Simulation summary

alpha-quartz silica [#154], As-vacancy pair (As_Si–Va_Si), charge 0, spin 1/2, about C1 symmetry, nucleus: Si with 4 O at 1.60 to 1.69 Å, 2.44 Å from the atom with the most spin | HSE06 | net spin on the atom (in its Voronoi cell) 0.005 electrons | net s spin on the atom (in its PAW sphere) -0.001 electrons | net d spin on the atom (in its PAW sphere) 0.003 electrons
Si (silicon), Ge-Fe pair (Ge_Si–Fe_i), charge +1, spin 3/2, about Cs symmetry, nucleus: Fe with 9 Si at 2.41 to 2.79 Å and 1 Ge at 2.83 Å, part of the defect and with the most spin | DD-PBE0 on HSE06 geometries | net spin on the atom (in its Voronoi cell) 2.533 electrons
Si2N2O [Cmc21], P on Si's site, charge -2, spin 1/2, about C1 symmetry, nucleus: Si with 1 O at 1.62 Å and 3 N at 1.72 to 1.74 Å, 2.74 Å from the atom with the most spin | PBEsol on HSE06 geometries (remark: this charge is never the stable one) | net spin on the atom (in its Voronoi cell) 0.008 electrons
beta-silicon nitride [#176], Sn substituting for Si (Sn_Si), charge -1, spin 1/2, about Cs symmetry, nucleus: Si with 4 N at 1.69 to 1.77 Å, 3.0 Å from the atom with the most spin, mean of 2 alike | PBEsol on HSE06 geometries (remark: this charge is never the stable one) | net spin on the atom (in its Voronoi cell) 0.007 electrons
4H-silicon carbide [#186], As-vacancy pair (As_Si–Va_Si), 4H polytype, charge -1, spin 1, on the quasi-cubic site of Si and the quasi-cubic site of Si, about C1 symmetry, nucleus: Si with 4 C at 1.83 to 1.90 Å, 4.92 Å from the atom with the most spin | DD-PBE0 on HSE06 geometries | net spin on the atom (in its Voronoi cell) 0.008 electrons
monoclinic hafnium oxide [#14], Mo in an interstitial position (Mo_i), charge -1, spin 1/2, about C1 symmetry, nucleus: Hf with 7 O at 2.12 to 2.27 Å and 1 Mo at 2.53 Å, 2.53 Å from the atom with the most spin | HSE06 | net spin on the atom (in its Voronoi cell) -0.016 electrons | net d spin on the atom (in its PAW sphere) -0.019 electrons
zincblende Si0.5Ge0.5, P-H pair (P_Si–H_i), an ordered alloy, charge +1, spin 1/2, about C3v symmetry, nucleus: Ge with 4 Si at 2.39 to 2.40 Å, 3.62 Å from the atom with the most spin, mean of 3 alike | HSE06 (remark: this charge is never the stable one) | net spin on the atom (in its Voronoi cell) 0.022 electrons | net s spin on the atom (in its PAW sphere) 0.003 electrons | net p spin on the atom (in its PAW sphere) 0.007 electrons | net d spin on the atom (in its PAW sphere) 0.002 electrons
rutile titanium dioxide [#136], vacant O site (Va_O), charge 0, spin 1, about C1 symmetry, nucleus: Ti with 6 O at 1.98 to 2.05 Å, 5.45 Å from the atom with the most spin | DD-PBE0 on HSE06 geometries | net spin on the atom (in its Voronoi cell) 0.582 electrons
bixbyite indium oxide [#206], Fe substituting for In (Fe_In), charge +2, spin 3/2, on the In site with 6 O at a mean 2.18 Å, about S6 symmetry, nucleus: In with 6 O at 2.10 to 2.33 Å, 3.33 Å from the atom with the most spin, mean of 6 alike | PBEsol on HSE06 geometries | net spin on the atom (in its Voronoi cell) 0.007 electrons
HfZrO4 [Pc], N on O's site next to a vacancy of O, polar orthorhombic phase, Hf and Zr in alternate (001) planes, charge 0, spin 1/2, on the O site with 1 Hf and 2 Zr at a mean 2.11 Å and the O site with 2 Hf and 2 Zr at a mean 2.19 Å, about C1 symmetry, nucleus: N with 2 Zr at 2.07 to 2.23 Å and 2 Hf at 2.13 to 2.15 Å, part of the defect, 4.47 Å from the atom with the most spin | r²SCAN on HSE06 geometries | net spin on the atom (in its Voronoi cell) 0.060 electrons
InGaZnO4 (IGZO) [#10], W-vacancy pair (W_In–Va_Ga), Ga and Zn ordered in rows, charge +2, spin 1, on the In site with 6 O at a mean 2.19 Å, about C1 symmetry, nucleus: Zn with 4 O at 1.92 to 2.00 Å, 4.09 Å from the atom with the most spin | PBEsol on HSE06 geometries | net spin on the atom (in its Voronoi cell) 0.049 electrons
rutile SnO2 [P42/mnm], N on O's site, charge +1, spin 1, about Cs symmetry, nucleus: Sn with 6 O at 2.05 to 2.11 Å, 4.96 Å from the atom with the most spin, mean of 2 alike | HSE06 (remark: this charge is never the stable one) | net spin on the atom (in its Voronoi cell) 0.000 electrons | net d spin on the atom (in its PAW sphere) 0.001 electrons